Simulation summary

A sheet of MoSeTe (Pm) (1 layer) was studied in rev-vdW-DF2 (remark: doubtful: the gap is so narrow that the bands may be crossed or inverted), where its computed minimum vertical band gap equals 0.314 eV.
Within DFT (PBEsol), a (010) slab of cobalt copper silicide CoCuSi2 (Pmc2_1, orthorhombic) (5.6 Å film) is found to have an E_vac − E_F of 4.15 eV.
the ordered W0.5Mo0.5 (010) surface (Cmmm, orthorhombic) (18.0 Å film) was studied in DFT (PBE), where its mean nearest-neighbour (NN) spacing equals 2.709 angstrom, its z_max − z_min of the slab's atomic positions equals 15.57 angstrom and its shortest interatomic distance equals 2.666 angstrom.
Within revPBE, the (001) surface of rutile VO2 (P42/mnm) (7.0 Å film) is found to have an E_vac − E_F of 4.54 eV. In experiments on VO2 (P21/c), the work function is 4.81 eV.
the NbAsP (100) surface (C2/m, monoclinic) (8.0 Å film) was studied in DFT (PBEsol), where its E_vac − E_F equals 4.78 eV.
A nanosheet of indium sulfide InS (P6_3/mmc, hexagonal) (2 layers) was studied in HSE06@PBE, where its ionization potential (IP) equals 6.57 eV.
the tantalum niobium silicide TaNb2Si6 (C222, orthorhombic) was studied in DFT (PBE), where its volume per atom equals 14.7 Å^3/atom.
Within DFT-LDA, a neutral Mo vacancy in a sheet of MoSe2 (36-atom cell) (remark: doubtful: the moment doesn't fit the electron count, so bands are partly filled on this k-mesh) is found to have a total magnetic moment per cell of 0.564 μB and a largest local magnetic moment (spin contribution) of 0.060 μB.